First-principles data

At the r²SCAN on r²SCAN+rVV10 geometries level, a free-standing (010) film of 6 cation layers cut from monoclinic (P21/c) HfO2 (with 1 × (O replaced by NH) on each face per 26 Å² cell) (remark: not checked against measurements; sensitive to the arrangement of H) shows an absolute value of the vacuum-level discontinuity across the film of 0.00 eV.
At the LDA on r²SCAN+rVV10 geometries level, an M-phase (P21/c) Hf0.5Zr0.5O2 (011) film with 8 layers of metal ions and vacuum on both sides (alternating Hf/Zr layers, coverage of 4 H2O per 38 Å² surface cell on each side) (remark: not checked against measurements; some molecules are loosely bound and turn easily; sensitive to the arrangement of H) shows an absolute value of the vacuum-level discontinuity across the film of 0.06 eV.
According to r²SCAN on r²SCAN+rVV10 geometries, an M-phase (P21/c) ZrO2 (011) film with 8 layers of metal ions and vacuum on both sides (adsorbate density 5 H2O/38 Å² on each face) (remark: not checked against measurements; some molecules are loosely bound and turn easily; sensitive to the arrangement of H) has an absolute value of the vacuum-level discontinuity across the film of 0.00 eV.